{"compound": "MoS2Te2W", "space_group": "No. 6", "system": "-0.8% uniaxial strain along [010]", "method": "vdW-DF-cx", "density of states within about 0.4 eV of the Fermi energy [states/eV per atom]": 0.326}
{"compound": "HfTiRu2O8", "space_group": "P2/m", "method": "LAK", "density of states within about 0.4 eV of the Fermi energy [states/eV per atom]": 0.594}
{"compound": "O8TaW2", "space_group": "No. 65", "method": "DFT-PBE", "density of states within about 0.4 eV of the Fermi energy [states/eV per atom]": 0.143}
{"compound": "CoPdRu2Si8", "space_group": "No. 166", "method": "DFT-PBEsol", "density of states within about 0.4 eV of the Fermi energy [states/eV per atom]": 0.401}
{"compound": "Al7Co4Ir", "space_group": "No. 47", "system": "+1% biaxial strain in the (001) plane, other dimensions held", "method": "DFT-PBE", "density of states within about 0.4 eV of the Fermi energy [states/eV per atom]": 0.648, "ΔE vs. the undeformed cell [meV per atom]": 3.380, "⟨σ_∥⟩ (tension positive) [GPa]": 3.650}
{"compound": "MoN2Ti", "space_group": "No. 174", "system": "+1% uniaxial strain along [11-20]", "method": "MS2", "remark": "doubtful", "density of states within about 0.4 eV of the Fermi energy [states/eV per atom]": 0.207}
{"compound": "Co2Al5", "space_group": "P63/mmc", "system": "+2.4% biaxial strain in the (0001) plane", "method": "WC", "density of states within about 0.4 eV of the Fermi energy [states/eV per atom]": 0.303}
{"compound": "Co2Fe3Ni7", "space_group": "No. 115", "system": "+2.4% biaxial strain in the (001) plane", "method": "revPBE", "density of states within about 0.4 eV of the Fermi energy [states/eV per atom]": 0.750, "DOS spin polarization near E_F [%]": -51.82, "largest single-site spin moment (m_max) [μB]": 2.838}